Simulation summary

BaBi₂O₆ (No. 162); the study of doping limits (r2SCAN, against HSE06's band edges); depth of the n-type pinning level below the bottom of the conduction band: -1.14 eV
Ti₄SnO₁₀ (No. 2); the study of doping limits (r2SCAN, against HSE06's band edges); depth of the n-type pinning level below the bottom of the conduction band: 0.17 eV; p-type Fermi-level pinning energy above the valence-band maximum: 1.54 eV
W2SbAs3S4 (Pc); the study of doping limits (r2SCAN+rVV10, against HSE06's band edges); depth of the n-type pinning level below the bottom of the conduction band: 0.08 eV
Y₂(CN₂)₃ (No. 12); the study of doping limits (r2SCAN, against HSE06's band edges); depth of the n-type pinning level below the bottom of the conduction band: -0.23 eV; p-type Fermi-level pinning energy above the valence-band maximum: 1.18 eV